At the revPBE level, Hf<sub>2</sub>TaNbC<sub>4</sub> [Imma] (62% unlike-species pairs, Imma ordering) (remark: doubtful: it includes the strain energy of another functional's geometry) shows a ΔH<sub>f</sub> of -0.81 eV atom⁻¹.

According to GGA-PBEsol, Ba<sub>2</sub>SrSeO<sub>6</sub> [Fm-3m] has a ΔH<sub>f</sub> of -2.25 eV atom⁻¹.

According to PET-OMat-S (machine-learned potential), Hg<sub>2</sub>Sn<sub>2</sub>S<sub>3</sub>Te [Pmmm] has a ΔH<sub>f</sub> of -0.18 eV atom⁻¹.

At the GGA-PBEsol level, FePtNi<sub>2</sub> [Pmmm] shows a ΔH<sub>f</sub> of -0.09 eV atom⁻¹.

At the DFT-LDA level, KAs<sub>4</sub>O<sub>6</sub>I [P6/mmm] (remark: doubtful: it includes the strain energy of another functional's geometry) shows a ΔH<sub>f</sub> of -1.37 eV atom⁻¹.

At the SevenNet-l3i5 (machine-learned potential) level, PbSrIr<sub>2</sub>O<sub>6</sub> [P-6m2] shows a ΔH<sub>f</sub> of -1.11 eV atom⁻¹.

At the PET-MAD-S 1.6 (machine-learned potential) level, Ag<sub>2</sub>GaAlS<sub>4</sub> [Aem2] shows a ΔH<sub>f</sub> of -0.73 eV atom⁻¹.

At the GGA-PBEsol level, Li2ScTaS4 [P2/m] (remark: doubtful: it includes the strain energy of another functional's geometry) shows a ΔH<sub>f</sub> of -1.57 eV atom⁻¹.

At the PET-OMAD-S (machine-learned potential) level, ordered GaP<sub>0.25</sub>Sb<sub>0.75</sub> [Cm] shows a ΔH<sub>f</sub> of -0.15 eV atom⁻¹.

According to PBE+D3(BJ), TiZrS<sub>3</sub>Se [P3m1] has a ΔH<sub>f</sub> of -1.44 eV atom⁻¹.

At the GGA-PBE level, Co<sub>2</sub>NiAs [I-4] shows a ΔH<sub>f</sub> of -0.07 eV atom⁻¹.

At the PET-OMat-S (machine-learned potential) level, NbWVSi<sub>6</sub> [I4mm] shows a ΔH<sub>f</sub> of -0.39 eV atom⁻¹.

According to PET-MAD-S 1.6 (machine-learned potential), TiP (titanium phosphide) [Fm-3m] has a ΔH<sub>f</sub> of -1.22 eV atom⁻¹. In the lab, TiP (hexagonal, P63/mmc) shows a formation enthalpy of -283 kJ/mol (298 K).

According to PET-MAD-S 1.6 (machine-learned potential), InAuPdSn [P3m1] has a ΔH<sub>f</sub> of -0.36 eV atom⁻¹.

At the SevenNet-l3i5 (machine-learned potential) level, WFe2B3 [Amm2] shows a ΔH<sub>f</sub> of -0.38 eV atom⁻¹.

At the GGA-PBE level, V<sub>2</sub>Cr<sub>2</sub>BP<sub>2</sub> [P-62m] shows a ΔH<sub>f</sub> of -0.52 eV atom⁻¹.

At the rev-vdW-DF2 level, InBN<sub>2</sub> [Amm2] shows a ΔH<sub>f</sub> of -0.24 eV atom⁻¹.

At the GGA-PBE level, PbGe [F-43m] shows a ΔH<sub>f</sub> of 0.23 eV atom⁻¹.

At the PBEsol+D3 level, K<sub>2</sub>Mg<sub>2</sub>SbBi [P4mm] shows a ΔH<sub>f</sub> of -0.57 eV atom⁻¹.

According to r2SCAN meta-GGA, Ag4OI2 [I4/mmm] (remark: doubtful: it includes the strain energy of another functional's geometry) has a ΔH<sub>f</sub> of -0.24 eV atom⁻¹.

At the GGA-PBEsol level, TaTiN<sub>2</sub> [Imm2] (remark: doubtful: it includes the strain energy of another functional's geometry) shows a ΔH<sub>f</sub> of -1.44 eV atom⁻¹.

At the optB88-vdW level, PdNi [Pm-3m] (remark: doubtful: it includes the strain energy of another functional's geometry) shows a ΔH<sub>f</sub> of 0.08 eV atom⁻¹.

At the GGA-PBE level, InTaSe4 [Cmmm] shows a ΔH<sub>f</sub> of -0.45 eV atom⁻¹.

According to GGA-PBEsol, Sn<sub>2</sub>Bi<sub>2</sub>SeTe<sub>4</sub> [Cm] has a ΔH<sub>f</sub> of -0.22 eV atom⁻¹.